Crystal	Space group	Case	Method	Remark	Result
orthorhombic Be4N3Na	Cmcm	-	HSE	-	calculated E_gap 5.11 eV
MnFeB2	Pmmn	-	GGA-PBEsol	-	G-modulus 173 GPa; elastic modulus 433 GPa
triclinic Mo19O49	P1	-	r²SCAN+U	the magnetic order is undecided	total magnetic moment per atom 0.06 μB/atom
NiBBi	P-1	-	r²SCAN+rVV10	-	cell volume per atom 16.2 Å3/atom
monoclinic Al5Be20Mn3Ni2	C2	-	GGA-PBEsol	-	cell volume per atom 9.0 Å3/atom
triclinic InOW	P-1	-	r²SCAN+rVV10	-	total magnetic moment per atom 0.00 μB/atom
full-Heusler AlCo2Fe	-	-	r²SCAN	-	ρ_calc 7.38 g/cm³; E_compound − E_competing phases -8 meV/atom; cohesive energy (E_coh) 4.81 eV/atom; DOS at EF 0.22 per eV per atom
triclinic CoS5Sb2Sr	P-1	-	r²SCAN	-	maximum local moment m_max 2.28 μB; volume magnetization μ0M 0.00 T; energy advantage of parallel spin alignment over the best alternative arrangement -56.2 meV per magnetic atom
Y3N	P-3m1	-	r²SCAN	-	cell volume per atom 24.0 Å3/atom
Hf2Si3Bi2	I4/mmm	-	r²SCAN+rVV10	-	formation enthalpy -0.15 eV/atom
cubic As4Ba4Ti	P-43n	gap: HSE06, wavelength: 589, thickness: 500	r²SCAN with independent particles and HSE06's gap, where absorption reaches 1 per μm	-	threshold energy hν for an absorption coefficient of 1 per micron 1.66 eV
NaCr2OF5	Pmc21	(010) surface	r²SCAN+U	-	specific surface energy 0.91 J/m^2
orthorhombic AlFe3Ti2(110) surface	Cmcm	-	r²SCAN	-	work function Φ 4.06 eV
trigonal AgFe2Ge	P-3	-	r²SCAN	-	ρ_calc 8.61 g/cm³; E_compound − E_competing phases 62 meV/atom; cohesive energy (E_coh) 4.01 eV/atom; DOS at EF 0.39 per eV per atom
cubic H3PtSr	Pm-3m	-	r²SCAN	-	cell volume per atom 11.2 Å3/atom
Cs8O(N3)3(SeO4)F	P1	(101) surface	r²SCAN+rVV10	perhaps lowered by a distortion	specific surface energy 0.25 J/m^2
tetragonal F6FeKPd	I4/mmm	-	r²SCAN+U	-	bulk modulus K 85 GPa
monoclinic S3VY	C2/m	-	r²SCAN+rVV10	the magnetic order is undecided	total magnetic moment per atom 0.40 μB/atom
Ru2CuSn	Pm	-	r²SCAN	-	ρ_calc 10.90 g/cm³; E_compound − E_competing phases 85 meV/atom; cohesive energy (E_coh) 4.92 eV/atom; DOS at EF 0.46 per eV per atom
monoclinic RhS4ScSr	P21/m	-	r²SCAN	-	calculated lowest direct bandgap 1.44 eV
trigonal HfMgZn2	P3	-	r²SCAN	-	cell volume per atom 17.5 Å3/atom
orthorhombic Al6MnNi4	Immm	-	GGA-PBEsol	-	bulk modulus K 151 GPa
hexagonal BCoTa	P-62m	nonmagnetic calculation	r²SCAN	-	bulk modulus K 302 GPa
orthorhombic B4CoTa3	Cmcm	-	r²SCAN	-	formation enthalpy -0.74 eV/atom